VPd5 (Cmmm), double counting: fixed, bands: pbesol, kelvin: 600
functional: PBEsol+DMFT at 600 K with a fixed double counting, paramagnetic
E$_g$ (DMFT, paramagnetic): 0.0 eV
m*/m$_{band}$ (DMFT): 1.59
linear specific-heat coefficient γ (DMFT, per f.u.): 29.6 mJ/(mol K²)
largest screened local moment along one axis from paramagnetic DMFT: 1.03 μB
maximum DMFT instantaneous local moment √⟨m_z²⟩: 2.13 μB

Mn2CoSi3 (P3)
functional: DFT-r2SCAN
E$_f$: -0.37 eV/atom

MgCoCuSn (F$\bar{4}$3m), double counting: fixed, bands: pbesol, kelvin: 600
functional: PBEsol+DMFT at 600 K with a fixed double counting, paramagnetic
E$_g$ (DMFT, paramagnetic): 0.0 eV
m*/m$_{band}$ (DMFT): 1.59
linear specific-heat coefficient γ (DMFT, per f.u.): 10.9 mJ/(mol K²)
largest screened local moment along one axis from paramagnetic DMFT: 0.41 μB
maximum DMFT instantaneous local moment √⟨m_z²⟩: 1.36 μB

NbSeF2 (P4/nmm)
functional: r2SCAN+rVV10
magnetic moment: 0.00 Bohr magnetons per atom